Simulation summary

Q: What does r2SCAN give for silicocarnotite-type Ca3Y2Si3O12?
A: The G is 54 GPa and the elastic modulus is 133 GPa.

Q: What does r2SCAN give for rhombohedral Fe5Co2 (R-3m)?
A: The G is 109 GPa and the elastic modulus is 276 GPa.

Task: estimate the r2SCAN+rVV10 result for hexagonal KNi2In9 (P6/mmm).
Answer: G 26 GPa and elastic modulus 68 GPa

Q: What does r2SCAN give for tetragonal TiIr2 (I41/amd)?
A: The G is 133 GPa and the elastic modulus is 345 GPa.

Task: estimate the r2SCAN result for tetragonal Ba4Zr3O10 (I4/mmm).
Answer: G 77 GPa and elastic modulus 195 GPa

Q: What does r2SCAN give for orthorhombic Y4CoGa3 (Pmm2)?
A: The G is 35 GPa and the elastic modulus is 90 GPa.

Task: estimate the r2SCAN+D4 result for anti-CdI2-type dititanium oxide.
Answer: G 122 GPa and elastic modulus 305 GPa

Task: estimate the r2SCAN result for BaMg2In2 (I4/mmm).
Answer: G 25 GPa and elastic modulus 61 GPa

Q: What does r2SCAN give for tetragonal Rh2NbGa (I4/mmm)?
A: The G is 77 GPa and the elastic modulus is 208 GPa.

Task: estimate the r2SCAN+rVV10 result for hexagonal SrIn2Bi2 (P63/mmc).
Answer: G 20 GPa and elastic modulus 51 GPa

Q: What does r2SCAN give for Cs2K2TeO5 (P42/mnm)?
A: The G is 18 GPa and the elastic modulus is 48 GPa.

Task: estimate the r2SCAN result for cubic Zr3TlC (Pm-3m).
Answer: G 73 GPa and elastic modulus 187 GPa

Q: What does r2SCAN+D4 give for trigonal ordered GaSe0.5S0.5 (P-3m1)?
A: The G is 21 GPa and the elastic modulus is 51 GPa.

Q: What does r2SCAN give for CeZr11O24 (P1)?
A: The G is 83 GPa and the elastic modulus is 216 GPa.

Q: What does r2SCAN+U give for CaBiVO5 (Pbca)?
A: The G is 38 GPa and the elastic modulus is 98 GPa.

Task: estimate the r2SCAN result for hexagonal Sr2Au3In6 (P-62m).
Answer: G 22 GPa and elastic modulus 59 GPa

Task: estimate the r2SCAN+rVV10 result for Zn3MnS4 (P3m1).
Answer: G 29 GPa and elastic modulus 77 GPa

Task: estimate the PBEsol result for hexagonal Zr2Al3C4 (P63/mmc).
Answer: G 156 GPa and elastic modulus 372 GPa
As measured, Zr2Al3C4 (P63mc) has a shear modulus of 152 GPa (ceramic) and a Young's modulus of 362 GPa (ceramic).

Task: estimate the r2SCAN result for orthorhombic Zr3Ga5 (Cmcm).
Answer: G 60 GPa and elastic modulus 155 GPa

Q: What does r2SCAN give for tetragonal YRh4Ga3 (P4/mmm)?
A: The G is 67 GPa and the elastic modulus is 178 GPa.

Q: What does r2SCAN give for MgCd3(CO3)4 (R-3)?
A: The G is 43 GPa and the elastic modulus is 114 GPa.

Task: estimate the r2SCAN result for monoclinic CsDy(C2O4)(SO4)·H2O (P21/c).
Answer: G 20 GPa and elastic modulus 50 GPa

Task: estimate the r2SCAN result for tetragonal Ag2HgGeSe4 (I-42m).
Answer: G 13 GPa and elastic modulus 36 GPa

Task: estimate the r2SCAN result for orthorhombic Zr3S4 (Cmmm).
Answer: G 52 GPa and elastic modulus 133 GPa